Simulation summary

Ce2I3Cl3 (space group P-6); r2SCAN+U; field gradient Vzz (I): 11.9 ×10²¹ V/m²; field gradient's asymmetry (I): 0.70; quadrupole coupling size (I): 198 MHz; highest NQR line (I): 55.0 MHz; field gradient Vzz (Cl): -6.31 ×10²¹ V/m²; field gradient's asymmetry (Cl): 0.12
CaLaAuSe3 (space group P21/m); r2SCAN+rVV10; field gradient Vzz (Ca): 1.43 ×10²¹ V/m²; field gradient's asymmetry (Ca): 0.58; quadrupole coupling size (Ca): 1.41 MHz; highest NQR line (Ca): 0.292 MHz; field gradient Vzz (La): 1.14 ×10²¹ V/m²; field gradient's asymmetry (La): 0.22
Sr3SeF3 (space group R-3); r2SCAN meta-GGA; field gradient Vzz (F): -0.98 ×10²¹ V/m²; field gradient's asymmetry (F): 0.26
CaMg2Ge (space group P4/nmm); r2SCAN meta-GGA; field gradient Vzz (Ca): 1.68 ×10²¹ V/m²; field gradient's asymmetry (Ca): 0.00; quadrupole coupling size (Ca): 1.66 MHz; highest NQR line (Ca): 0.355 MHz; field gradient Vzz (Ge): 6.73 ×10²¹ V/m²; field gradient's asymmetry (Ge): 0.00